Computed values

At the DFT-PBEsol level, Pd₂P₄S₁₁O (P2) (remark: doubtful: the cell and its end members may not have kept one structure) shows an enthalpy of mixing ΔH_mix from the Pmna end members PdP₂O₆ and PdP₂S₆ of 9.785 meV atom⁻¹.